Simulation summary

Within r²SCAN+rVV10, triclinic C6H12N2O8S2 (space group P-1) is found to have a ⟨q_Bader⟩(C) of 0.10 e, a ⟨q_Bader⟩(H) of 0.41 e, a ⟨q_Bader⟩(O) of -1.40 e, a ⟨q_Bader⟩(N) of -1.18 e and a ⟨q_Bader⟩(S) of 4.05 e. Within r²SCAN, CaLa2Pd2 (space group P4/mbm) is found to have a reflection dip wavelength λ_dip of 390 nm and a reflectance at the local minimum of the reflection spectrum of 38 %. Within r²SCAN+rVV10, monoclinic CrTiSe4 (space group P2/m) is found to have a logarithmic derivative of the magnetic moment with respect to volume of 0.29 and a modulus of hydrostatic compression of 30.9 GPa. hexagonal Zr6FeSi2 (space group P-62m) was studied in r²SCAN, where its reflectance (λ = 450 nm) equals 49 %, its reflectance (λ = 550 nm) equals 53 %, its reflectance (λ = 633 nm) equals 55 % and its reflectance (λ = 650 nm) equals 56 %. hexagonal Y3Mg3Ag2 (space group P-62m) was studied in r²SCAN, where its compression modulus equals 54 GPa. Within r²SCAN, monoclinic MgPt4P6 (space group C2/c) is found to have a V/N of 17 Å3/atom. hexagonal BaY2Zn6 (space group P6/mmm) was studied in r²SCAN, where its barium electric field gradient (Vzz) equals 12.8 ×10²¹ V/m², its electric field gradient asymmetry η at the barium nucleus equals 0.00, its absolute value of eQV_zz/h at the barium nucleus equals 73.0 MHz, its highest zero-field quadrupole resonance frequency of the Ba nuclei equals 36.5 MHz, its yttrium electric field gradient (Vzz) equals -2.53 ×10²¹ V/m² and its electric field gradient asymmetry η at the yttrium nucleus equals 0.00. Within HSE06, orthorhombic MnPuO4 (space group Cmmm) is found to have a calculated VBM–CBM gap of 0.8 eV. Y2Zn15Al2 (space group R-3m) was studied in r²SCAN, where its ⟨q_Bader⟩(Y) equals 1.60 e, its ⟨q_Bader⟩(Zn) equals -0.26 e and its ⟨q_Bader⟩(Al) equals 0.38 e. Hf3Zr2Ni2 (space group C2/m) was studied in r²SCAN, where its L* equals 79, its a* equals 2, its colour coordinate b* equals 1 and its CIELAB chroma C* equals 2. La5Bi4Se (space group Immm) was studied in r²SCAN+rVV10, where its Re(ε) at 633 nm equals 9.6 and its ε2 at 633 nm equals 9.4. Within r²SCAN+rVV10, orthorhombic Na2LiSrBr5 (space group Cmc21) is found to have an electron effective mass of 0.37 m₀.